DFT results

At the r2SCAN+rVV10 level, one Ca atom on free-standing monolayer 1H-MoTe2 with one Mo vacancy (at its deepest site) shows a distance from the sheet's mid-plane of 0.00 Å, a Q_B(Ca) of 1.31 e, a Hirshfeld magnetic moment of Ca of 0.07 μB, a net spin magnetization of 2 μB and a minimum Ca–Te distance of 2.94 Å.
At the r2SCAN+rVV10 level, one Br atom on free-standing graphene with a divacancy whose 4 rim atoms each carry one H (at the transition state for passing through) shows a distance from the midplane of the sheet of 0.00 Å, a Bader effective charge of Br of 0.17 e, a magnetic moment on Br within the projector augmented-wave sphere of 0.00 μB, a nearest-neighbour Br(guest)–C(sheet) separation of 2.20 Å, a greatest distance by which a membrane atom is displaced of 1.11 Å and an energy cost of deforming the sheet of 4.66 eV.